IrInGa2 in Cmcm, 193Ir Mössbauer spectrum by r²SCAN -> Mössbauer quadrupole splitting of iridium -2.92 mm/s, V_zz(Ir) -17.4 ×10²¹ V/m², EFG asymmetry parameter η at the Ir site 0.73
RaCr(AsO4)2 in C2/m by r2SCAN + spin-orbit coupling -> μ_orb of Cr (spins ∥ [1 −0.04 0.84]) -0.044 μB, μ_orb of Cr (spins ∥ [−0.79 −0.27 1]) -0.031 μB
ordered Mg0.5Zn0.5Te in P-4m2 by r2SCAN+rVV10 and r2SCAN -> polaron effective mass m_p* (holes) 0.79 m0
Zr2Ti2In in I4/mmm by r²SCAN -> number of electrons per f.u. not assigned to any atom 0.13
Y2Ir3Al in R-3m, 193Ir Mössbauer spectrum by r²SCAN -> Mössbauer quadrupole splitting of iridium 5.29 mm/s, V_zz(Ir) 29.9 ×10²¹ V/m², EFG asymmetry parameter η at the Ir site 0.98
SrLaAu2 in P4/mmm, 197Au Mössbauer spectrum by r²SCAN -> Mössbauer quadrupole splitting of gold -0.52 mm/s, V_zz(Au) -4.88 ×10²¹ V/m², EFG asymmetry parameter η at the Au site 0.00
YVO3 in P21/c by r2SCAN+U -> C46 2.2 GPa
La4SnP2 in Cmcm by r2SCAN+rVV10 -> DOS at the Fermi level (SOC included) 0.54 per eV per atom
P6222 NbGe2(0001)/I-42d SiO2(101) junction by r2SCAN+rVV10 -> interfacial dipole shift -1.85 eV
monoclinic HfO2 in P21/c, As on Hf's site, in the growth that favours it most by r2SCAN with HSE06 band edges -> defect formation energy at mid-gap 0.84 eV
SrFeF5 in Immm by r2SCAN + spin-orbit coupling -> magnetic anisotropy energy density 0.056 MJ/m³, E_MAE 0.040 meV per magnetic atom
La2Pt4GeSb3 in P-4m2 by r²SCAN -> EFG asymmetry parameter η at the La site 0.16
ZrVPd6 in P4/mmm by r2SCAN + spin-orbit coupling -> magnetic anisotropy energy density 0.0070 MJ/m³, E_MAE 0.0054 meV per magnetic atom
LaPaPt2Ge2 in P-3m1 by r²SCAN -> V_zz(Pt) 43.4 ×10²¹ V/m², EFG asymmetry parameter η at the Pt site 0.00
Pbca ZnAs(010) on P63/m Si3N4(10-10) by r2SCAN+rVV10 with HSE06 band edges -> band offset VBM(ZnAs) − VBM(Si3N4) 2.26 eV, band offset CBM(ZnAs) − CBM(Si3N4) -2.61 eV
P-4m2 AlGaAs2(001) [zincblende (100)] grown on I-42d ZnSnAs2(100), lattice match 4 by r2SCAN+rVV10 with dielectric-dependent hybrid r2SCAN band edges (remark: not checked against measurements) -> band offset VBM(AlGaAs2) − VBM(ZnSnAs2) -0.47 eV, band offset CBM(AlGaAs2) − CBM(ZnSnAs2) 0.76 eV